pristine (111) facet of Ni, ordered monolayer of the alkyne C10H18 (R-C≡CH → RCC* + ½ H2, R = octyl), 5.5 molecules per nm², 2 per cell | rev-vdW-DF2 (remark: not checked against measurements; uncertain by about 0.2 μB) | change in the ferromagnetic slab's spin moment on coating -1.2 μB per molecule